Computed values

* polar orthorhombic (Pca21) ZrO2 with N on 3.12% of the anion sites and compensating vacancies on 1.56% of the O sites, (111) film at +2% biaxial strain, Zr32O61N2 cell: r2SCAN (remark: not checked against measurements) mean static dielectric constant at fixed strain 28.5, static dielectric constant perpendicular to the film plane at constant strain 27.9, mean high-frequency relative permittivity 5.11, static dielectric tensor component ε11 at fixed strain, with 1 along the long axis a 23.0, strain-clamped static dielectric constant εbb 30.3, polar-axis (c) static dielectric constant, strain-clamped 32.1
* N-doped monoclinic Hf0.5Zr0.5O2 (P21/c) with N on 3.12% of anion sites and charge-compensating vacancies on 1.56% of O sites, in-plane cell vectors of the polar phase's (001) plane scaled by 0% biaxial strain, own orientation of lowest energy, one special quasi-random Hf16Zr16O61N2 cell: r2SCAN (remark: not checked against measurements) mean static dielectric constant at fixed strain 18.9, static ε^S33 in the film frame, long axis along the normal and twofold axis in the plane 16.3, mean high-frequency relative permittivity 4.80, ε_min^S (static, smallest principal value) 15.9, intermediate principal static dielectric constant at constant strain 20.1, ε_max^S (static, largest principal value) 20.5
* perovskite BaTiO3 with 6 Ti replaced by Hf in a supercell of 8 formula units, one special quasirandom structure, stress-free geometry, space group P4mm, pseudocubic a ≤ b ≤ c, mechanically clamped single domain at 0 K: r²SCAN+rVV10 with PBEsol's Born charges and ε∞ (remark: this method missed its lab check; the cell is polar, so this may be a frozen ferroelectric's response) average static permittivity ⟨εs⟩ 51.9, εa(0) 62.7, static relative permittivity along the b axis 62.7, static permittivity parallel to the c axis 30.3
* t-phase HfO2 (space group P42/nmc), polar-phase (101) in-plane lattice, ε∥ = 0%, this phase in its lowest-energy epitaxial orientation: r²SCAN+rVV10 (remark: this method missed its lab check; functionals disagree widely) mean static dielectric constant at fixed strain 73.3, clamped static out-of-plane κ for a fourfold axis about 45° to the film normal 61.1, ε_min^S (static, smallest principal value) 16.7, intermediate principal static dielectric constant at constant strain 97.3, ε_max^S (static, largest principal value) 105.8
* Pca2₁ ZrO2 with 6.25% Sr on cation sites, compensated by vacancies on 3.12% of O sites, (111)-oriented film at -2% biaxial strain, single Zr30Sr2O62 special quasirandom structure: LDA (remark: not checked against measurements; the polar phase is strongly distorted) mean static dielectric constant at fixed strain 28.6, static dielectric constant perpendicular to the film plane at constant strain 32.1, mean high-frequency relative permittivity 5.36, static dielectric tensor component ε11 at fixed strain, with 1 along the long axis a 23.1, strain-clamped static dielectric constant εbb 27.8, polar-axis (c) static dielectric constant, strain-clamped 34.8
* HfO2:Sb (18.8 cat%) in the monoclinic P21/c phase with compensating V_O on 4.69% of sites, fully relaxed Hf26Sb6O61 supercell, one special quasi-random structure: HSE06 mean static dielectric constant at fixed strain 20.2, ε_min^S (static, smallest principal value) 17.2, intermediate principal static dielectric constant at constant strain 20.1, ε_max^S (static, largest principal value) 23.4
* anatase TiO2 supercell of 16 formula units with 2 Ti replaced by Er and 1 O vacancy, most stable ordering identified (P1), optimized at zero stress, undistorted anatase axes labeled so that a ≤ b, single-domain state at 0 K and fixed strain: PBEsol (remark: the same calculation in r2SCAN+rVV10 missed its lab check; the anatase cell is probably only metastable; functionals disagree on whether it's polar; the cell is polar, so this may be a frozen ferroelectric's response) average static permittivity ⟨εs⟩ 43.0, εa(0) 55.8, static relative permittivity along the b axis 47.8, static permittivity parallel to the c axis 25.3
* P21/c ZrO2 co-doped with 3.12% Gd and 3.12% Sc on the cation sublattice, charge-compensated by vacancies on 1.56% of O sites, fully relaxed Zr30GdScO63 supercell, one special quasi-random structure: PBEsol mean static dielectric constant at fixed strain 20.4, ε_min^S (static, smallest principal value) 17.0, intermediate principal static dielectric constant at constant strain 21.3, ε_max^S (static, largest principal value) 23.0